Calculated properties

Calculations on Al3B3N5Sb (#156) with PET-MAD-S 1.6 (machine-learned potential) (remark: doubtful: it includes the strain energy of another functional's geometry) yield a formation energy from the elements of -0.40 eV per atom.
With rSCAN, we obtain for PdNiSn2 (#31) (remark: doubtful: it includes the strain energy of another functional's geometry) a formation energy from the elements of -0.31 eV per atom.
Calculations on ilmenite-type magnesium titanium trioxide with GGA-PBE (remark: doubtful: it includes the strain energy of another functional's geometry) yield a formation energy from the elements of -2.95 eV per atom. As measured, it has a formation enthalpy of -1571.8 kJ/mol, or -3.2581 eV/atom (298 K).
Calculations on CsInOS (#25) with PBE+D3 (remark: doubtful: it includes the strain energy of another functional's geometry) yield a formation energy from the elements of -1.13 eV per atom.
Calculations on SnMoS4 (#10) with LDA (remark: doubtful: it includes the strain energy of another functional's geometry) yield a formation energy from the elements of -0.56 eV per atom.
Calculations on Ga2InNSb2 (#156) with GGA-PBEsol yield a formation energy from the elements of 0.29 eV per atom.
With PBE+U, we obtain for Mg2Fe2SiO7 (#113) a formation energy from the elements of -2.36 eV per atom.
Calculations on MgHgZnS3 (#156) with GGA-PBEsol yield a formation energy from the elements of -0.65 eV per atom.
With GGA-PBE, we obtain for Zn3PbSn2P6 (#115) a formation energy from the elements of -0.13 eV per atom.
Calculations on ordered GeS0.25Se0.75 (#6) with rev-vdW-DF2 yield a formation energy from the elements of -0.28 eV per atom.
With GGA-PBE, we obtain for Na2AuAlCl6 (#123) (remark: doubtful: it includes the strain energy of another functional's geometry) a formation energy from the elements of -1.24 eV per atom.
Calculations on Al3B5C (#38) with SevenNet-0 (machine-learned potential) yield a formation energy from the elements of 0.01 eV per atom.
Calculations on LiCuV3O7 (P21/m) with PBE+U yield a formation energy from the elements of -2.17 eV per atom.
Calculations on Pd2InAl3 (Fmm2) with optB88-vdW (remark: doubtful: it includes the strain energy of another functional's geometry) yield a formation energy from the elements of -0.46 eV per atom.
With GGA-PBEsol, we obtain for MgCdCo4O8 (#216) (remark: doubtful: it includes the strain energy of another functional's geometry) a formation energy from the elements of -1.30 eV per atom.
With GGA-PBEsol, we obtain for ScCa2BiO6 (#123) a formation energy from the elements of -2.28 eV per atom.
Calculations on ordered ZrS0.4Se1.6 (#164) with LDA (remark: doubtful: it includes the strain energy of another functional's geometry) yield a formation energy from the elements of -1.41 eV per atom.
With GGA-PBE, we obtain for Ag2GaAlO4 (#164) a formation energy from the elements of -1.60 eV per atom.
With r2SCAN+rVV10, we obtain for Nb2TaMoP4 (#187) (remark: doubtful: it includes the strain energy of another functional's geometry) a formation energy from the elements of -0.96 eV per atom.
With SevenNet-l3i5 (machine-learned potential), we obtain for MgCd3Cu2O6 (#156) a formation energy from the elements of -1.05 eV per atom.
Calculations on HfNbTi2O8 (Cmmm) with GGA-PBE (remark: doubtful: it includes the strain energy of another functional's geometry) yield a formation energy from the elements of -3.07 eV per atom.
With r²SCAN, we obtain for Pb4C3Ge (#156) (remark: doubtful: it includes the strain energy of another functional's geometry) a formation energy from the elements of 1.22 eV per atom.
With GGA-PBE, we obtain for Ti4TaCN4 (Imm2) a formation energy from the elements of -1.42 eV per atom.
With r²SCAN, we obtain for B4N3P (#8) a formation energy from the elements of -0.68 eV per atom.
Calculations on ordered PtGe0.5Si0.5 (#31) with SCAN (remark: doubtful: it includes the strain energy of another functional's geometry) yield a formation energy from the elements of -0.71 eV per atom.
With LDA, we obtain for AsSb3SeTe5 (#8) a formation energy from the elements of -0.06 eV per atom.
Calculations on PdMoS4 (Imma) with PET-OMat-S (machine-learned potential) yield a formation energy from the elements of -0.30 eV per atom.
With MACE-MPA-0+D3(BJ) (machine-learned potential), we obtain for MgCd2ZnTe4 (#156) a formation energy from the elements of -0.46 eV per atom.
Calculations on In3AlP2As2 (Pmm2) with PBEsol+D3(BJ) (remark: doubtful: it includes the strain energy of another functional's geometry) yield a formation energy from the elements of -0.19 eV per atom.
With PBE+D3(BJ), we obtain for gallium monosulfide (#186) a formation energy from the elements of -0.74 eV per atom. Experiment gives GaS (P63/mmc) a formation enthalpy of -209.2 kJ/mol (298 K).
Calculations on VHfCN (#160) with WC (remark: doubtful: it includes the strain energy of another functional's geometry) yield a formation energy from the elements of -1.13 eV per atom.
With GGA-PBEsol, we obtain for BaAl2NbO6 (#155) a formation energy from the elements of -2.61 eV per atom.